Simulation summary

When an isolated slab with 6 metal-atom layers built from bulk antipolar Pbca ZrO2 in the (010) orientation (Miller indices referred to a 10.1 × 5.3 × 5.1 Å cell, 2 HF adsorbed per 51 Å² surface cell on each side) is calculated with r2SCAN on r2SCAN+rVV10 geometries (remark: not checked against measurements; sensitive to the arrangement of H), the unsigned vacuum potential jump ΔV_vac between opposite faces is 0.01 eV.